Task: estimate the HISS result for CO₂ (R3̄c, #167) (under 3 GPa pressure).
Answer: computed band gap 9.78 eV

Task: estimate the DFT-HSE06 result for tetragonal BaTiO3 (P4mm).
Answer: computed band gap 3.27 eV
Measurements on it find a band gap of 3.2 eV (undoped).

Task: estimate the DFT-HSE06 result for CuZr₂Hf (P4/mmm, #123) ((001) plane strained biaxially by +1.6%).
Answer: computed band gap 0.00 eV

Task: estimate the DFT-HSE06 result for HfAuNiZn (F-43m).
Answer: computed band gap 0.00 eV